With DFT (r2SCAN), we obtain for a-HfO2 with a crystalline Mo3Ru overlayer, with 2 interfacial O atoms per nm² (remark: a learned potential made the glass) a work function of the parted electrode of 4.934 eV and a unrelaxed work of separation of 3.084 J/m². Calculations on rhombohedral KNdTe2(0001) covered by cubic BeSe(110) with r²SCAN+rVV10 yield a work of separation of 0.16 J/m², a shortest distance across of 3.29 Å and an interface dipole of 0.93 eV. With r²SCAN+rVV10 with HSE06 band edges, we obtain for orthorhombic InGaN2(100) [wurtzite (11-20)] on top of cubic Si(110) a valence offset (film less substrate) of -1.02 eV and a conduction offset (film less substrate) of -0.54 eV. With r²SCAN with HSE06 band edges, we obtain for the ZrIr2/Ge(110) interface (remark: this method failed its lab check) an electron barrier of 0.43 eV and a hole barrier of 0.22 eV. Calculations on Au(111) in contact with LiYF4(112) (scheelite type) with r²SCAN+rVV10 with HSE06 band edges yield an electron barrier of 5.00 eV. Calculations on cubic Tl2PtCl6(111) covered by fcc Cu(111) with r²SCAN+rVV10 (remark: this method failed a lab check: work of separation) yield a work of separation of 1.11 J/m². With r²SCAN with HSE06 band edges, we obtain for ScTi on amorphous Al2O3 (remark: a learned potential made the glass; doubtful) a hole barrier of 4.828 eV. Calculations on hexagonal CrSb(10-11) covered by orthorhombic BaPd(010) with r²SCAN+rVV10 yield a work of separation of 1.32 J/m², a shortest distance across of 2.63 Å and a contact potential of -1.44 eV.